Simulation summary

* cubic Ir (Fm-3m), freestanding 0.44-nm-thick (111)-oriented thin film, 2 atomic layers, 300 K, current along [10-1]: PBEsol + non-self-consistent spin-orbit coupling on rescaled r²SCAN geometries (remark: not checked against measurements) conductance per unit width in the ballistic limit 11.7 G₀/nm, specific ballistic conductance G_b/A 2.04 ×10¹⁵ S/m², ballistic conductance per area normalized to the bulk value 1.05, relative conductivity σ/σ_bulk (constant-τ approximation, same τ for both) 0.705
* RuAl (Pm-3m), free-standing 1.12 nm thick (111) film, 13 atomic layers, both faces Al-terminated, with 6.5 H atoms/nm² adsorbed in an ordered layer on the top face, 300 K, current along [1-21]: r2SCAN meta-GGA (remark: not checked against measurements) ballistic conductance per unit width at E − E_F = -0.2 eV 12.5 G₀/nm, ballistic conductance per unit width at E − E_F = -0.1 eV 12.1 G₀/nm, ballistic conductance per unit width at E − E_F = +0.1 eV 10.4 G₀/nm, ballistic conductance per unit width at E − E_F = +0.2 eV 9.30 G₀/nm